{"formula": "V_O–Cl complex near the a-HfO2/a-InGa3Zn2O8 interface", "case": "0.7 Å into the amorphous InGa3Zn2O8 from interface 1", "xc": "r²SCAN", "remark": "one site in one model; shallow levels aren't counted", "stable defect charge from VBM to CBM of amorphous InGa3Zn2O8 [e]": 1}
{"formula": "oxygen vacancy near the a-Al2O3/a-InGa3Zn2O8 interface", "case": "4.0 Å into the amorphous Al2O3 from interface 2, at a site bonded to 3 Al", "xc": "r²SCAN", "remark": "one site in one model; shallow levels aren't counted; the defect moves or rebonds away from this site; a lower structure may be missing", "stable defect charge from VBM to CBM of amorphous InGa3Zn2O8 [e]": 2}